Relaxed structures from a DFT study of interstitial N near the interface of amorphous HfO2 on amorphous InGaZn4O7

They can include metastable forms and reference structures, such as a clean host or a free molecule. Learned potentials proposed many of the starting structures, and made any amorphous part.

A periodic cell (Ga11Hf40In11NO157Zn44, charge -1), relaxed in r2SCAN:
264
Lattice="11 0 0 0 11 0 0 0 26.5684" pbc="T T T"
O 4.441 8.626 0.085
O 3.015 6.509 0.585
O 0.02 7.11 0.586
In 1.427 2.61 0.822
O 6.74 9.056 0.994
O 9.748 9.515 0.964
Zn 0.136 10.836 1.032
O 6.143 5.537 1.347
Zn 7.239 7.164 1.291
Zn 2.87 8.409 1.306
Zn 5.912 1.827 1.422
O 1.884 10.016 1.35
O 5.138 0.043 1.494
O 1.401 4.569 1.476
In 8.021 10.55 1.594
Zn 4.383 6.02 1.928
O 10.838 1.636 2.018
Zn 3.3 0.126 2.094
Zn 10.14 7.933 2.182
O 7.788 1.486 2.309
O 2.587 1.906 2.464
Zn 5.492 9.279 2.534
O 5.389 3.227 2.633
O 8.879 4.165 2.712
Zn 6.898 4.376 2.724
Ga 9.283 2.4 2.783
O 4.24 7.859 2.799
O 8.402 7.314 2.884
Zn 1.45 5.233 3.235
O 3.441 5.486 3.631
O 7.04 10.03 3.623
Zn 0.966 1.877 3.706
In 3.694 3.253 3.733
O 0.083 6.534 3.685
O 10.264 9.204 3.954
O 3.982 10.591 3.964
In 9.008 5.742 4.167
Zn 5.765 0.305 4.391
O 1.685 3.569 4.445
O 9.939 1.898 4.521
Ga 3.688 7.164 4.487
Zn 8.186 8.732 4.487
O 7.051 4.908 4.65
O 2.197 8.37 4.607
Zn 10.121 10.967 4.723
Ga 0.401 7.978 4.794
O 1.278 0.34 5.087
O 4.962 2.09 5.064
Ga 2.742 10.072 5.158
Zn 6.305 3.392 5.486
O 8.227 7.234 5.723
O 5.032 7.433 5.696
Zn 0.983 4.686 5.943
O 9.99 4.969 5.893
Zn 9.518 3.074 6.112
Zn 6.492 6.176 6.119
O 8.881 10.434 6.124
O 2.248 6.052 6.416
O 5.991 10.879 6.39
Ga 1.164 1.367 6.649
O 0.046 7.953 6.592
O 7.729 2.445 6.741
Zn 4.638 1.302 6.792
Zn 5.343 9.022 6.764
O 0.405 2.991 6.941
O 5.327 4.544 6.901
O 3.332 9.605 6.871
Ga 7.662 0.53 6.95
O 2.821 1.193 7.442
In 9.432 6.591 7.352
Zn 10.161 9.58 7.375
Zn 3.666 5.291 7.488
Zn 1.882 7.572 7.64
O 0.121 0.281 7.72
O 7.612 5.535 8.004
In 6.567 3.666 8.426
O 6.327 8.357 8.358
O 5.226 2.03 8.513
Ga 2.65 10.466 8.464
Zn 0.629 3.898 8.726
O 10.683 5.593 8.742
O 7.693 0.282 8.761
O 9.389 8.404 8.77
O 1.471 9.069 8.847
O 2.586 4.14 8.919
O 3.491 6.898 8.881
Zn 3.3 2.356 9.221
Ga 0.229 0.931 9.451
Zn 4.617 8.366 9.47
Zn 5.731 0.56 9.642
In 6.715 6.467 9.633
O 4.187 10.262 9.597
O 10.659 2.602 9.812
In 7.692 9.351 9.813
O 2.026 0.76 9.854
O 5.342 4.887 10.045
In 10.948 8.952 10.328
Zn 8.263 1.357 10.435
O 7.365 3.12 10.408
O 10.095 10.883 10.393
In 3.29 5.503 10.465
Ga 10.27 5.924 10.479
O 8.421 6.127 10.892
O 6.039 8.004 10.875
O 4.074 2.086 11.041
O 0.533 7.113 11.08
O 6.892 10.99 11.104
Zn 5.574 3.343 11.368
O 8.928 8.869 11.508
In 3.316 10.972 11.534
Zn 8.404 4.27 11.64
O 10.407 4.55 11.722
Zn 10.753 2.627 11.775
O 1.573 9.774 11.919
O 2.271 4.584 12.076
O 3.711 6.877 12.111
Zn 2.064 7.94 12.187
O 9.07 1.596 12.3
Zn 9.402 10.628 12.258
Zn 2.731 2.656 12.388
Zn 8.299 7.393 12.567
Ga 5.158 7.94 12.609
O 4.705 9.732 12.587
O 1.007 1.802 12.949
Zn 6.373 10.771 12.956
Zn 0.553 5.441 13.078
O 5.131 4.001 13.159
O 6.55 7.006 13.423
O 3.693 0.921 13.456
O 8.166 4.093 13.555
Zn 3.473 5.108 13.607
Zn 1.043 10.842 13.69
O 6.532 1.608 13.785
O 1.391 7.099 13.785
Ga 8.265 2.266 13.883
O 9.556 6.649 13.878
O 10.209 9.95 13.87
Zn 6.468 5.068 13.981
Zn 10.752 8.106 14.35
O 7.173 9.57 14.271
O 2.933 3.189 14.376
O 10.917 4.249 14.62
Zn 4.073 10.247 14.607
Hf 4.789 2.22 14.673
O 4.525 8.19 14.709
O 2.184 9.688 14.868
Hf 1.118 2.668 14.972
O 9.333 1.507 15.177
Hf 9.274 5.243 15.343
O 3.107 5.733 15.422
Hf 2.585 7.689 15.438
Hf 8.749 10.296 15.376
Hf 6.509 7.823 15.546
O 1 0.825 15.576
O 7.262 5.869 15.608
O 4.76 0.669 16.011
O 5.089 3.748 16.014
O 8.472 8.321 16.112
O 8.194 3.724 16.203
O 0.658 7.897 16.166
O 7.536 0.443 16.527
O 10.275 9.959 16.598
O 1.814 3.283 16.782
Hf 1.326 10.265 16.866
O 5.383 6.568 17.005
O 5.873 9.092 17.011
Hf 3.366 4.606 17.111
O 9.812 6.006 17.116
Hf 8.732 2.044 17.224
O 2.911 8.776 17.185
Hf 6.598 4.685 17.364
Hf 10.12 8.008 17.484
Hf 5.847 0.056 17.668
O 1.95 0.687 18.082
O 10.244 3.487 18.05
Hf 4.467 7.902 18.206
O 10.166 0.996 18.268
O 7.242 2.844 18.317
O 2.978 6.217 18.276
Hf 0.896 2.29 18.518
O 4.877 4.245 18.466
O 0.345 9.393 18.642
O 7.674 5.761 18.71
O 8.754 8.678 18.898
O 7.507 0.28 18.995
O 4.721 9.869 18.969
O 5.091 1.462 19.187
O 2.303 3.791 19.166
Hf 9.549 5.092 19.181
O 0.309 6.839 19.26
Hf 9.377 10.599 19.577
O 5.664 7.415 19.817
Hf 4.185 3.204 20.058
Hf 1.832 5.656 20.075
Hf 7.22 1.967 20.317
Hf 7.678 7.711 20.306
O 8.655 3.634 20.369
Hf 1.094 8.764 20.359
O 0.615 2.005 20.521
O 2.791 7.56 20.554
O 2.408 10.294 20.625
Hf 4.37 10.964 20.565
O 9.014 1.134 20.82
O 10.937 4.679 20.759
O 9.065 6.459 20.825
O 5.905 3.406 21.053
O 3.542 4.927 21.121
O 10.882 10.331 21.055
O 3.328 1.663 21.171
O 8.341 9.504 21.288
O 6.181 0.513 21.43
Hf 9.999 2.764 21.611
Hf 4.706 7.36 21.656
Hf 1.572 0.732 21.858
O 4.768 9.442 21.866
O 0.014 7.959 22.02
O 6.724 7.899 22.178
O 1.474 5.94 22.274
Hf 10.189 5.925 22.463
O 7.871 2.498 22.625
O 5.492 5.793 22.638
Hf 6.626 10 22.707
O 1.713 3.244 22.932
Hf 6.567 4.078 22.911
Hf 9.963 9.825 22.892
O 10.828 1.182 22.953
Hf 3.011 4.625 23.09
O 8.122 5.477 23.052
O 1.495 9.754 23.064
O 10.261 4.004 23.269
O 3.607 7.502 23.355
Hf 1.585 7.699 23.443
O 4.625 3.392 23.578
O 8.331 10.836 23.568
O 8.977 8.13 23.694
O 2.356 0.982 23.801
Hf 7.223 7.033 24.145
O 5.777 0.573 24.229
Hf 0.571 2.475 24.492
O 0.101 6.675 24.462
O 6.103 8.875 24.49
Hf 7.792 1.502 24.617
O 2.582 5.693 24.782
O 10.731 9.696 24.838
Hf 4.088 1.873 24.857
O 7.201 3.581 24.902
O 9.559 2.137 25.134
Zn 9.175 4.165 25.054
Hf 1.832 10.425 25.062
O 5.648 6.078 25.235
O 2.132 8.397 25.305
Hf 4.01 7.195 25.385
O 8.711 6.154 25.468
O 2.456 2.909 25.579
Hf 9.916 8.014 25.648
O 3.697 0.002 25.732
O 0.118 4.065 25.814
Hf 5.611 10.191 26.042
O 0.826 0.924 26.062
N 8.032 7.328 26.13
Zn 5.952 4.404 26.239
O 7.332 0.407 26.309
Hf 1.192 5.695 26.35
O 5.152 2.618 26.369

A periodic cell (Ga11Hf40In11NO157Zn44, charge -1), relaxed in r2SCAN:
264
Lattice="11 0 0 0 11 0 0 0 26.5684" pbc="T T T"
O 4.434 8.591 0.304
N 5.245 7.316 0.451
O 10.814 7.097 0.557
O 2.683 6.585 0.707
In 1.488 2.51 0.839
O 9.751 9.537 0.843
O 6.888 9.168 0.898
Zn 7.184 7.143 1.066
Zn 0.227 10.765 1.061
O 6.354 5.287 1.316
Zn 5.935 1.785 1.371
O 1.211 4.454 1.468
O 5.147 10.993 1.529
Zn 2.781 8.314 1.61
O 1.879 9.957 1.615
In 8.093 10.634 1.591
Zn 4.596 6.156 1.94
O 10.927 1.549 2.049
Zn 3.341 0.079 2.198
Zn 10.087 7.957 2.165
O 7.9 1.519 2.332
O 2.668 1.902 2.468
Zn 5.603 9.193 2.502
O 5.534 3.06 2.726
O 9.033 4.148 2.732
Zn 7.044 4.224 2.719
Ga 9.417 2.392 2.807
O 8.353 7.299 2.781
O 4.258 7.918 2.997
Zn 1.534 5.23 3.157
O 3.535 5.462 3.531
O 0.135 6.54 3.635
O 7.068 10.044 3.601
Zn 1.066 1.861 3.735
In 3.788 3.256 3.72
O 10.244 9.202 3.904
In 9.058 5.761 4.11
O 3.991 10.672 4.064
Zn 5.793 0.315 4.39
O 1.77 3.582 4.421
Zn 8.182 8.709 4.425
O 10.03 1.9 4.553
O 7.142 4.874 4.644
Ga 3.65 7.062 4.619
O 2.192 8.377 4.604
Ga 0.402 7.989 4.749
Zn 10.153 10.961 4.728
O 1.284 0.317 5.112
O 5.001 2.099 5.115
Ga 2.752 10.05 5.184
Zn 6.369 3.374 5.471
O 8.284 7.234 5.672
O 5.062 7.375 5.771
Zn 1.067 4.724 5.879
O 10.074 5.005 5.865
Zn 9.579 3.113 6.1
Zn 6.557 6.148 6.093
O 8.919 10.429 6.128
O 2.419 6.117 6.239
O 6.027 10.865 6.406
O 0.104 7.962 6.567
Ga 1.188 1.377 6.652
Zn 5.396 9.005 6.74
Zn 4.675 1.299 6.809
O 7.793 2.447 6.751
O 0.489 3.033 6.92
O 5.376 4.533 6.894
O 3.309 9.508 6.904
Ga 7.707 0.53 6.951
In 9.486 6.602 7.322
O 2.85 1.149 7.437
Zn 10.218 9.588 7.373
Zn 3.736 5.336 7.474
Zn 2.019 7.704 7.517
O 0.113 0.328 7.725
O 7.657 5.548 7.984
In 6.61 3.668 8.411
O 6.366 8.369 8.362
O 5.246 2.041 8.529
Ga 2.668 10.479 8.482
Zn 0.659 3.913 8.708
O 10.698 5.593 8.736
O 7.714 0.296 8.767
O 3.501 6.925 8.841
O 9.418 8.414 8.757
O 1.465 9.107 8.838
O 2.622 4.173 8.883
Zn 3.325 2.382 9.216
Ga 0.246 0.951 9.46
Zn 4.644 8.38 9.452
Zn 5.752 0.563 9.642
In 6.742 6.481 9.605
O 4.202 10.272 9.606
O 10.69 2.628 9.812
In 7.72 9.365 9.803
O 2.046 0.793 9.861
O 5.353 4.919 10.035
In 10.959 8.961 10.318
Zn 8.268 1.373 10.439
O 7.374 3.141 10.41
In 3.296 5.534 10.444
O 10.113 10.901 10.402
Ga 10.282 5.934 10.467
O 8.433 6.142 10.884
O 6.051 8.009 10.866
O 4.079 2.119 11.049
O 0.538 7.125 11.082
O 6.908 10.998 11.11
Zn 5.574 3.381 11.36
O 8.941 8.881 11.505
In 3.323 10.996 11.538
Zn 8.409 4.291 11.642
O 10.408 4.569 11.725
Zn 10.757 2.646 11.772
O 1.579 9.798 11.924
O 2.279 4.612 12.066
O 3.707 6.903 12.094
Zn 2.062 7.961 12.184
O 9.075 1.615 12.302
Zn 9.41 10.642 12.256
Zn 2.728 2.684 12.381
Zn 8.298 7.402 12.553
Ga 5.163 7.956 12.581
O 4.707 9.747 12.59
O 1.009 1.824 12.952
Zn 6.37 10.79 12.955
Zn 0.555 5.457 13.071
O 5.131 4.025 13.165
O 6.546 7.03 13.419
O 3.695 0.937 13.463
O 8.165 4.111 13.56
Zn 3.466 5.124 13.616
Zn 1.04 10.862 13.687
O 6.527 1.627 13.787
O 1.382 7.117 13.782
Ga 8.259 2.281 13.878
O 9.542 6.663 13.882
O 10.201 9.971 13.881
Zn 6.466 5.092 13.982
Zn 10.735 8.121 14.342
O 7.16 9.589 14.279
O 2.931 3.21 14.371
O 10.916 4.264 14.622
Zn 4.067 10.262 14.608
Hf 4.785 2.244 14.677
O 4.508 8.202 14.715
O 2.175 9.713 14.874
Hf 1.117 2.685 14.972
O 9.312 1.526 15.184
Hf 9.265 5.251 15.34
O 3.091 5.749 15.441
Hf 2.57 7.707 15.428
Hf 8.734 10.325 15.377
Hf 6.501 7.842 15.532
O 0.972 0.844 15.58
O 7.253 5.889 15.611
O 4.748 0.693 16.014
O 5.076 3.763 16.038
O 8.457 8.343 16.114
O 8.177 3.745 16.22
O 0.634 7.937 16.16
O 7.52 0.465 16.536
O 10.235 9.992 16.629
O 1.818 3.3 16.787
Hf 1.297 10.266 16.861
O 5.373 6.572 17.008
O 5.859 9.111 16.996
Hf 3.364 4.628 17.139
O 9.802 6.018 17.113
Hf 8.713 2.063 17.237
O 2.89 8.777 17.184
Hf 6.588 4.705 17.381
Hf 10.087 8.02 17.48
Hf 5.831 0.082 17.669
O 10.236 3.51 18.046
O 1.929 0.692 18.064
Hf 4.467 7.928 18.18
O 10.139 1.023 18.299
O 7.223 2.856 18.334
O 2.96 6.232 18.317
Hf 0.89 2.297 18.501
O 4.872 4.266 18.503
O 0.324 9.371 18.643
O 7.672 5.785 18.736
O 8.728 8.638 18.926
O 7.485 0.288 19.005
O 4.71 9.883 18.954
O 5.074 1.477 19.2
O 2.298 3.797 19.179
Hf 9.556 5.103 19.185
O 0.247 6.816 19.299
Hf 9.335 10.59 19.575
O 5.633 7.465 19.813
Hf 4.173 3.216 20.095
Hf 1.811 5.642 20.096
Hf 7.194 1.985 20.345
Hf 7.644 7.683 20.34
O 8.653 3.612 20.363
Hf 1.057 8.755 20.378
O 0.624 1.982 20.501
O 2.377 10.296 20.528
O 2.72 7.537 20.631
Hf 4.338 10.954 20.554
O 10.942 4.65 20.726
O 8.973 1.102 20.865
O 8.967 6.38 20.949
O 10.865 10.323 21.048
O 5.865 3.375 21.118
O 3.31 1.647 21.166
O 3.511 4.943 21.189
O 8.347 9.489 21.279
O 6.148 0.489 21.427
Hf 10.017 2.733 21.56
Hf 4.67 7.356 21.648
Hf 1.569 0.691 21.825
O 4.659 9.437 21.912
O 10.956 7.96 22.06
O 6.672 8.016 22.209
O 5.828 5.836 22.322
O 1.367 5.902 22.341
Hf 10.186 5.896 22.504
O 7.796 2.537 22.647
Hf 9.87 9.829 22.837
Hf 6.53 10.043 22.761
O 10.838 1.123 22.934
O 1.701 3.223 22.953
Hf 6.484 4.098 23.01
O 1.665 9.681 22.962
O 10.27 3.928 23.191
Hf 2.928 4.655 23.163
O 3.567 7.106 23.324
O 8.269 5.481 23.479
Hf 1.563 7.683 23.455
O 4.582 3.416 23.586
O 8.268 10.831 23.574
O 2.388 0.952 23.754
O 8.854 8.218 23.753
Hf 7.075 7.054 24.113
O 5.739 0.551 24.232
Hf 0.539 2.431 24.489
O 10.979 6.721 24.51
Hf 7.775 1.516 24.61
O 6.013 8.86 24.567
O 10.824 9.621 24.707
Hf 4.055 1.854 24.848
Zn 9.141 4.115 24.907
O 2.46 5.579 24.936
O 5.568 5.785 24.879
O 7.214 3.52 24.975
Hf 1.874 10.396 24.961
O 9.567 2.033 25.087
O 2.292 8.408 25.227
Hf 3.913 7.024 25.527
O 2.393 2.851 25.567
Hf 9.807 8.107 25.642
O 10.974 4.053 25.725
O 3.688 10.96 25.763
O 8.128 7.036 25.895
O 0.853 0.83 26.046
Hf 5.628 10.23 26.093
O 7.253 0.548 26.349
Zn 5.954 4.357 26.253
O 5.064 2.585 26.374
Hf 1.012 5.663 26.422

A periodic cell (Ga11Hf40In11NO157Zn44, net moment 1 μB), relaxed in r2SCAN:
264
Lattice="11 0 0 0 11 0 0 0 26.5684" pbc="T T T"
O 4.403 8.616 0.14
O 10.93 7.14 0.564
O 2.899 6.509 0.677
In 1.511 2.523 0.821
O 6.841 4.842 0.908
O 6.779 9.109 0.922
O 9.704 9.548 0.888
Zn 0.16 10.808 1.05
Zn 7.452 7.329 1.201
Zn 5.783 1.844 1.423
N 6.173 5.924 1.433
Zn 2.866 8.395 1.449
O 5.128 0.02 1.513
O 1.297 4.48 1.468
O 1.851 9.976 1.518
In 7.996 10.638 1.582
O 10.895 1.579 2.033
Zn 4.343 5.996 1.988
Zn 3.304 0.075 2.186
Zn 10.248 8.018 2.205
O 7.8 1.566 2.328
O 2.644 1.895 2.481
Zn 5.54 9.198 2.513
O 5.34 3.321 2.562
Ga 9.373 2.367 2.813
Zn 7.048 4.112 2.777
O 9.025 4.135 2.801
O 8.517 7.38 2.852
O 4.238 7.852 2.873
Zn 1.438 5.178 3.222
O 7.069 10.024 3.575
Zn 1.023 1.847 3.721
O 3.407 5.47 3.651
O 0.14 6.542 3.678
In 3.726 3.259 3.781
O 10.331 9.22 3.942
O 4.013 10.612 4.023
In 9.05 5.777 4.147
Zn 5.809 0.282 4.39
O 1.714 3.545 4.465
Zn 8.242 8.759 4.474
O 10.002 1.877 4.552
O 7.099 4.895 4.619
Ga 3.659 7.117 4.577
O 2.22 8.387 4.628
Ga 0.438 7.975 4.803
Zn 10.192 10.958 4.761
O 5.043 2.101 5.044
O 1.315 0.336 5.113
Ga 2.772 10.069 5.198
Zn 6.379 3.397 5.522
O 8.263 7.241 5.694
O 5.058 7.416 5.724
Zn 1.038 4.721 5.941
O 10.043 4.999 5.887
Zn 9.573 3.102 6.108
Zn 6.532 6.174 6.094
O 8.902 10.405 6.112
O 2.345 6.104 6.341
O 6.029 10.879 6.386
O 0.085 7.958 6.599
Ga 1.198 1.394 6.656
O 7.785 2.448 6.742
Zn 4.685 1.32 6.776
Zn 5.383 9.018 6.762
Ga 7.707 0.531 6.944
O 0.461 3.028 6.947
O 5.36 4.542 6.893
O 3.35 9.563 6.906
In 9.463 6.601 7.344
O 2.865 1.185 7.425
Zn 10.206 9.59 7.385
Zn 3.712 5.322 7.492
Zn 1.961 7.641 7.603
O 0.115 0.326 7.708
O 7.635 5.551 7.99
In 6.594 3.683 8.436
O 6.358 8.373 8.364
O 5.253 2.044 8.506
Ga 2.68 10.487 8.476
Zn 0.653 3.916 8.737
O 10.699 5.602 8.744
O 7.721 0.297 8.756
O 9.412 8.416 8.767
O 1.475 9.11 8.839
O 2.616 4.168 8.904
O 3.509 6.923 8.872
Zn 3.329 2.38 9.211
Ga 0.244 0.951 9.447
Zn 4.642 8.388 9.467
Zn 5.756 0.576 9.636
In 6.739 6.489 9.62
O 4.209 10.282 9.608
O 2.045 0.793 9.843
O 10.678 2.622 9.819
In 7.72 9.37 9.809
O 5.361 4.911 10.04
In 10.965 8.967 10.324
Zn 8.285 1.376 10.427
O 7.38 3.139 10.415
O 10.114 10.9 10.391
In 3.305 5.525 10.461
Ga 10.287 5.942 10.477
O 8.436 6.145 10.887
O 6.055 8.02 10.875
O 4.087 2.113 11.039
O 6.914 0.006 11.1
O 0.551 7.131 11.078
Zn 5.585 3.367 11.369
In 3.329 0 11.532
O 8.946 8.886 11.509
Zn 8.42 4.292 11.64
O 10.419 4.571 11.727
Zn 10.77 2.647 11.778
O 1.587 9.802 11.923
O 2.287 4.605 12.078
O 3.717 6.898 12.109
Zn 2.074 7.965 12.178
O 9.086 1.615 12.294
Zn 9.418 10.647 12.252
Zn 2.745 2.679 12.391
Zn 8.302 7.407 12.555
Ga 5.168 7.961 12.593
O 4.71 9.753 12.592
Zn 6.38 10.788 12.944
O 1.019 1.83 12.967
Zn 0.57 5.455 13.073
O 5.139 4.021 13.166
O 6.552 7.026 13.42
O 3.699 0.953 13.455
O 8.177 4.113 13.56
Zn 3.483 5.132 13.616
Zn 1.048 10.874 13.69
O 6.535 1.624 13.778
O 1.391 7.123 13.776
Ga 8.266 2.281 13.863
O 9.55 6.667 13.879
O 10.214 9.978 13.876
Zn 6.477 5.09 13.978
Zn 10.746 8.127 14.325
O 7.163 9.583 14.273
O 2.947 3.218 14.389
O 10.93 4.27 14.629
Zn 4.078 10.27 14.599
Hf 4.798 2.243 14.675
O 4.52 8.206 14.711
O 2.185 9.731 14.879
Hf 1.135 2.697 14.982
O 9.312 1.523 15.172
Hf 9.276 5.257 15.334
O 3.102 5.761 15.439
Hf 2.58 7.719 15.416
Hf 8.739 10.323 15.363
Hf 6.506 7.837 15.528
O 0.976 0.861 15.602
O 7.259 5.888 15.613
O 4.758 0.684 16.006
O 5.096 3.767 16.034
O 0.645 7.944 16.15
O 8.465 8.339 16.103
O 8.192 3.752 16.219
O 7.525 0.458 16.528
O 10.238 9.993 16.62
O 1.837 3.313 16.807
Hf 1.303 10.27 16.862
O 5.366 6.553 17.011
O 5.869 9.091 17.005
Hf 3.384 4.64 17.124
O 9.816 6.016 17.115
Hf 8.727 2.059 17.208
O 2.898 8.762 17.188
Hf 6.596 4.697 17.371
Hf 10.091 8.02 17.454
Hf 5.835 0.058 17.657
O 10.244 3.506 18.047
O 1.943 0.683 18.082
Hf 4.464 7.905 18.191
O 10.151 1.018 18.273
O 7.226 2.831 18.31
O 2.97 6.22 18.336
Hf 0.898 2.292 18.5
O 4.878 4.25 18.498
O 0.323 9.373 18.636
O 7.678 5.792 18.733
O 8.744 8.626 18.91
O 7.482 0.249 18.991
O 4.721 9.858 18.962
O 5.067 1.464 19.194
O 2.301 3.783 19.224
Hf 9.562 5.094 19.178
O 0.276 6.821 19.321
Hf 9.357 10.576 19.538
O 5.619 7.395 19.838
Hf 4.168 3.2 20.077
Hf 1.825 5.642 20.106
Hf 7.203 1.948 20.296
O 8.639 3.615 20.341
Hf 7.647 7.664 20.299
Hf 1.053 8.735 20.367
O 0.61 1.977 20.497
Hf 4.334 10.941 20.55
O 2.376 10.279 20.559
O 10.931 4.655 20.737
O 2.727 7.537 20.656
O 8.987 1.091 20.804
O 8.947 6.364 20.958
O 10.861 10.309 21.037
O 5.888 3.38 21.075
O 3.315 1.639 21.181
O 3.565 4.975 21.206
O 8.335 9.482 21.268
O 6.147 0.487 21.413
Hf 9.985 2.724 21.557
Hf 4.677 7.335 21.678
Hf 1.546 0.694 21.811
O 4.686 9.41 21.885
O 10.95 7.941 22.05
O 6.693 7.956 22.173
O 1.389 5.897 22.334
Hf 10.195 5.883 22.492
O 7.884 2.5 22.584
O 5.75 5.852 22.651
Hf 6.564 10.006 22.704
Hf 9.874 9.816 22.826
O 10.815 1.139 22.929
O 1.723 3.218 22.929
Hf 6.553 4.033 22.908
O 1.583 9.687 23.003
O 10.29 3.921 23.198
Hf 2.936 4.645 23.158
O 3.573 7.264 23.384
O 8.271 5.452 23.499
Hf 1.543 7.677 23.454
O 8.269 10.829 23.539
O 4.624 3.455 23.601
O 8.857 8.198 23.745
O 2.328 0.951 23.754
Hf 7.098 7.062 24.12
O 5.711 0.559 24.192
Hf 0.514 2.464 24.471
O 10.959 6.714 24.496
O 6.054 8.873 24.517
Hf 7.762 1.466 24.606
O 10.731 9.699 24.745
Hf 4.014 1.812 24.756
O 7.128 3.465 24.849
Zn 9.108 4.113 24.912
O 2.45 5.658 24.879
Hf 1.796 10.406 24.991
O 9.527 2.089 25.101
O 5.561 6.063 25.272
O 2.122 8.396 25.285
O 2.375 2.899 25.52
Hf 3.897 7.151 25.501
Hf 9.844 8.112 25.647
O 10.966 4.103 25.74
O 3.636 10.981 25.719
O 8.145 7.118 25.938
O 0.816 0.886 26.049
Zn 5.73 4.228 25.987
Hf 5.549 10.198 26.06
O 7.256 0.456 26.304
O 4.97 2.508 26.346
Hf 1.058 5.656 26.404
